[RPBE//rev-vdW-DF2] RuCl₄* dissociation to RuCl₃* + Cl* on Zn/Ru(0001) with 15.7 Zn atoms/nm², periodic surface cell of 1.02 square nanometres: energy barrier for the surface reaction from the adsorbed initial state = 0.51 eV, transition-state energy relative to the gas-phase reactant = -1.37 eV, change in transition-state energy from the clean surface, with both energies relative to the gas = 2.26 eV
[rev-vdW-DF2] H-transfer step from adsorbed CH₂CCH(CH₂)O to the Rh(100) surface, CH₂CCH(CH₂)O* → CH₂CH(O)CCH* + H* (remark: this method missed its lab check): energy barrier for the surface reaction from the adsorbed initial state = 0.28 eV
[r2SCAN+rVV10//rev-vdW-DF2] reaction Ir(Me-amd)(CO)2* → Ir(CO)2* + Me-amd* on Ir(111) precovered with 5.6 NH per nm², 1.61 nm² cell, Me-amd: N,N'-dimethylacetamidinate (remark: the same calculation in rev-vdW-DF2 missed its lab check on clean surfaces' barriers; the layer has a lower arrangement that the search missed; the layer rearranges into a higher form than its reference, and a lower one may exist; the search may have missed a lower arrangement of the layer): energy barrier for the surface reaction from the adsorbed initial state = 0.38 eV, transition-state energy relative to the gas-phase reactant = -2.75 eV, change in transition-state energy from the clean surface, with both energies relative to the gas = 0.96 eV
[RPBE//rev-vdW-DF2] NH₃* dissociation to NH₂* + H* on F/Mo(321) with 10.8 F atoms/nm², periodic surface cell of 1.11 square nanometres: energy barrier for the surface reaction from the adsorbed initial state = 1.25 eV, reverse barrier height, Eb,rev, from products at infinite separation on the surface = 1.15 eV, change in transition-state energy from the clean surface, with both energies relative to the gas = 0.99 eV